Simulation summary

At the r2SCAN+rVV10 level, Na2Bi2Ti3O10 in Pc shows a mean atomic volume of 12 Å^3/atom. According to r2SCAN+U, Ba<sub>4</sub>HgFe<sub>3</sub>(SO<sub>4</sub>)<sub>8</sub> in P-3, trigonal has a mean atomic volume of 14 Å^3/atom. At the r2SCAN level, Ru<sub>3</sub>Pt<sub>2</sub> in R-3m, rhombohedral shows a mean atomic volume of 14 Å^3/atom. At the r2SCAN level, Pb<sub>3</sub>Zr<sub>6</sub>N<sub>4</sub> in P-6m2, hexagonal (ISPIN = 1) shows a mean atomic volume of 17 Å^3/atom. According to r2SCANh, Sr<sub>2</sub>CdGe<sub>3</sub>(PO<sub>4</sub>)<sub>6</sub> in Cm, monoclinic has a mean atomic volume of 12 Å^3/atom. At the r2SCAN+rVV10 level, MoHg<sub>8</sub>P<sub>15</sub> in Cm, monoclinic shows a mean atomic volume of 21 Å^3/atom. At the r2SCAN level, Zr<sub>5</sub>Pd<sub>6</sub>Sn<sub>9</sub> in Pnna, orthorhombic shows a mean atomic volume of 22 Å^3/atom. At the r2SCAN+rVV10 level, Cs6CdCl8 in Fm-3m shows a mean atomic volume of 42 Å^3/atom. At the r2SCAN+rVV10 level, PdSn<sub>3</sub>O<sub>8</sub> in Cmmm, orthorhombic shows a mean atomic volume of 12 Å^3/atom. At the r2SCAN level, LiHg<sub>2</sub>AlO<sub>4</sub> in Pc, monoclinic shows a mean atomic volume of 14 Å^3/atom. At the r2SCAN level, KBa<sub>3</sub>Ir<sub>6</sub>O<sub>19</sub> in R3, rhombohedral shows a mean atomic volume of 14 Å^3/atom. At the r2SCAN level, Li2CaMgAl2N4 in P1 shows a mean atomic volume of 11 Å^3/atom.